Computed values

* Ni3Sn [P63/mmc]: vdW-DF3-opt2 mean density of states in a window of roughly ±0.2 eV centred on E_F 0.579 states/eV per atom
* Sn5SSe4 [No. 139], (1 0 0) slab, film 8.4 angstroms in thickness: HISS electron affinity χ 3.7 eV
* ZnMg3O4 [No. 44], mercury-on-zinc substitution (Hg_Zn), substituted fraction x = 1/8: r2SCAN lattice parameter a 3.494 Å, b 8.530 Å, unit-cell edge length c 6.037 Å, doped-site bond distance d_avg, averaged over the 5 nearest neighbours 2.259 Å, change in cell volume per atom 1.616 %
* Ga2Cu3Y [No. 65]: HISS mean density of states in a window of roughly ±0.4 eV centred on E_F 0.285 states/eV per atom
* W8Ta3Zr [No. 156]: r²SCAN+SOC (remark: doubtful: it includes the strain energy of another functional's geometry) ΔE_mix vs. P63/mmc TaW2 and P63/mmc ZrW2 0.145 meV/atom
* CuBaAs [No. 109], phosphorus-on-arsenic substitution (P_As), substituted fraction x = 1/10: r²SCAN+rVV10 energy of substitution 0.1 eV
* LaAcS4 [No. 8], (0 1 0) slab, film 10.3 angstroms in thickness: HSE06 mean NN distance 2.588 Å, vertical distance between the film's topmost and bottommost nuclei 7.955 Å, separation of the closest pair of atoms 2.109 Å
* Ga3Al2N2As3 [R3m], (11-20) surface, 5.5 Å film: HSE03 (remark: doubtful: it includes the strain energy of another functional's geometry) surface energy σ 0.4 J m⁻²
* CoVO4 [C2/m], (100) surface, 16.6 Å film: HSE06 calculated E_gap 3.0 eV
* L12 PtFe3, tin-on-platinum substitution (Sn_Pt), substituted fraction x = 1/8: PBEsol+DMFT largest persistent d-electron local moment in the paramagnet 1.871 μ_B, largest instantaneous d-shell moment m_inst 2.440 μ_B
* LuLa3BeS7 [No. 173], bromine-on-sulfur substitution (Br_S) (site 1 of 3), substituted fraction x = 1/14: PBEsol energy of substitution 0.3 eV
* palmierite-type strontium orthovanadate, tin-on-vanadium substitution (Sn_V), 12.5% Sn doping: r2SCAN (remark: doubtful: the cell's symmetry or starting geometry may have kept it from a lower structure) highest spin magnetic moment among all atomic sites 0.322 μ_B
* PtPd2Au [C2/m], (11-20) surface, 5.6 Å film: HSE06 calculated E_gap 0.0 eV
* Al5Co2RhRu2 [No. 1], platinum-on-cobalt substitution (Pt_Co) (14-fold site), substituted fraction x = 1/6: r2SCAN energy of substitution -1.5 eV
* MgRbSb [No. 129], (1 0 0) slab, film 7.3 angstroms in thickness: TM calculated direct band gap 0.844 eV
* InOsBa2O6 [No. 225], strontium-on-barium substitution (Sr_Ba), substituted fraction x = 1/8: r²SCAN+rVV10 (remark: not the ground state) energy of substitution 0.2 eV
* Be2GeSiAsP3 [No. 1]: MACE-MPA-0+D3(BJ) (machine-learned potential) Voigt–Reuss–Hill shear modulus 51.17 GPa, E_VRH 130.4 GPa, ω_max(Γ) of the simulation cell 582.5 cm^-1, ΔE_mix vs. I-4 Be2GeSiP4 and I-4 Be2GeSiAs4 0.704 meV/atom, Poisson's ratio ν_H in the Hill approximation 0.275, isotropic aggregate V_P 6.892 km/s
* MnMg2O3 [No. 71]: DD-r²SCANH calculated widest band gap in the vicinity of the Fermi level 4.899 eV, calculated HOMO-LUMO gap 4.899 eV, highest spin magnetic moment among all atomic sites 4.402 μ_B
* GaZnSc2 [No. 225], (1 1 0) slab, film 9.3 angstroms in thickness: WC (remark: doubtful: it includes the strain energy of another functional's geometry) surface energy σ 1.6 J m⁻²
* Al3GaAs3Sb [No. 25], neutral fluorine interstitial (F_i), 32-atom supercell, referenced to the pure elements: HSE06 (remark: doubtful: it includes the strain energy of another functional's geometry) defect formation energy -2.6 eV
* GaCoGe [No. 129], gold-on-cobalt substitution (Au_Co), substituted fraction x = 1/8: PBEsol energy of substitution 1.5 eV
* PdK2S2 [No. 36], (0 1 0) slab, film 22.9 angstroms in thickness: HSE06 calculated direct band gap 1.810 eV
* Zn2Cd2TeS3 [No. 8]: PBEsol density ρ 5.008 g/cm³, mean NN distance 2.436 Å, lattice parameter a 27.80 Å, b 4.066 Å, unit-cell edge length c 7.023 Å, angle between the a and c axes of the conventional cell 104.6 °
* HfNb2B4 [Immm], (010) surface, 8.3 Å film: HSEsol calculated E_gap 0.0 eV